Calculated properties

| formula | space group | method | result |
|---|---|---|---|
| SnTeS4 | No. 13 | r2SCAN+rVV10 | K_0 32 GPa |
| CoAl2Se4 | I-42m | r2SCAN+rVV10 | magnetic moment per atom 0.00 μB/atom |
| NaSnTe | P-3m1 | optB86b-vdW | formation enthalpy -0.43 eV/atom |
| CsAgF6 | P42/mcm | r2SCAN | mass density 3.70 g/cm^3; formation energy with respect to competing phases 28 meV atom⁻¹; E_coh per atom 2.58 eV/atom |
| barium dysprosium iron oxide BaDyFe4O7 | No. 1 | r2SCAN+U+rVV10 | K_0 115 GPa |
| manganese nickel arsenide MnNiAs | No. 189 | r2SCAN | shear modulus 52 GPa; tensile modulus 136 GPa |
| Re(NH3)2O(OH)2·2H2O | No. 2 | HSE06+D3 | calculated energy gap 0.73 eV |
| SrY2F8 | C2/m | r2SCAN+rVV10 | magnetic moment per atom 0.00 μB/atom |